First-principles data

Compound, Symmetry, System, Theory, Result, experimental value
In2MnFeO6, P-6m2, +1.5% biaxial strain in the (0001) plane, DFT (PBEsol), lattice constant a 3.400 Å; lattice constant c 11.84 Å; density 6.115 g/cm³; mean distance to the nearest neighbour 1.996 Å; shortest distance from Mn to its first shell of neighbours 1.891 Å; longest distance from Mn to its first shell of neighbours 1.963 Å, -
rock-salt TiC, Fm-3m, -, DFT (PBEsol), lattice constant a 4.295 Å; density 5.021 g/cm³; mean distance to the nearest neighbour 2.147 Å; shortest distance from Ti to its first shell of neighbours 2.147 Å; longest distance from Ti to its first shell of neighbours 2.147 Å, "a = 4.328 Å (X-ray diffraction), density = 4.94 g/cm³ (cubic, single crystal, 298 K)"
Li2K2AsBr, No. 160, at 0.5 GPa, DFT (PBEsol), lattice constant a 5.027 Å; lattice constant c 25.93 Å; density 2.167 g/cm³; mean distance to the nearest neighbour 2.853 Å; shortest distance from Br to its first shell of neighbours 3.137 Å; longest distance from Br to its first shell of neighbours 3.299 Å, -
ordered Sn0.5Ge0.5O, -, ultrathin sheet, DFT (PBE), lattice constant a 5.056 Å; lattice constant b 5.481 Å; mean distance to the nearest neighbour 1.993 Å; height between the outermost atoms 2.579 Å; longest distance from Ge to its first shell of neighbours 1.984 Å, -
MoTiS4, No. 187, -1.5% biaxial strain in the (0001) plane, PBE+D3(BJ), lattice constant a 3.170 Å; lattice constant c 11.92 Å; density 4.355 g/cm³; mean distance to the nearest neighbour 2.398 Å; shortest distance from Mo to its first shell of neighbours 2.402 Å; longest distance from Mo to its first shell of neighbours 2.402 Å, -
NiCoSi2, No. 31, +2% biaxial strain in the (100) plane, DFT (PBE), lattice constant a 3.052 Å; lattice constant b 5.326 Å; lattice constant c 5.917 Å; density 6.002 g/cm³; mean distance to the nearest neighbour 2.290 Å; shortest distance from Co to its first shell of neighbours 2.304 Å, -
HfZrS3Se, P3m1, -1% uniaxial strain along [0001], PBE+D3(BJ), lattice constant a 3.644 Å; lattice constant c 11.53 Å; density 5.569 g/cm³; mean distance to the nearest neighbour 2.566 Å; shortest distance from S to its first shell of neighbours 2.541 Å; longest distance from S to its first shell of neighbours 2.545 Å, -
ordered InHf0.5Zr0.5Si, No. 164, at 4 GPa, DFT (PBE), lattice constant a 4.750 Å; lattice constant c 5.763 Å; density 8.191 g/cm³; mean distance to the nearest neighbour 2.789 Å; shortest distance from Si to its first shell of neighbours 2.743 Å; longest distance from Si to its first shell of neighbours 3.115 Å, -
PbF2, No. 19, -, DFT (PBEsol), lattice constant a 5.115 Å; lattice constant b 5.170 Å; lattice constant c 8.036 Å; density 7.663 g/cm³; mean distance to the nearest neighbour 2.311 Å; shortest distance from Pb to its first shell of neighbours 2.310 Å, "PbF2 (phase not stated): density = 8.24 g/cm³ (293 K, one of two values)"
Ba2Ge3, No. 44, -, DFT (PBEsol), lattice constant a 4.086 Å; lattice constant b 9.368 Å; lattice constant c 8.122 Å; density 5.262 g/cm³; mean distance to the nearest neighbour 2.829 Å, -
h-TiBaO3, -, -1% uniaxial strain along [0001], DFT (PBE), lattice constant a 5.776 Å; lattice constant c 13.91 Å; density 5.782 g/cm³; mean distance to the nearest neighbour 2.148 Å; shortest distance from O to its first shell of neighbours 1.963 Å; longest distance from O to its first shell of neighbours 2.008 Å, "unstrained TiBaO3 (hexagonal, P63/mmc): a = 5.735, c = 14.05 Å, density = 5.806 g/cm³"
SnInAg5Sb, No. 25, -3% biaxial strain in the (001) plane, DFT (PBEsol), lattice constant a 4.694 Å; lattice constant b 5.996 Å; lattice constant c 5.514 Å; density 9.572 g/cm³; mean distance to the nearest neighbour 2.911 Å; shortest distance from Sn to its first shell of neighbours 2.930 Å, -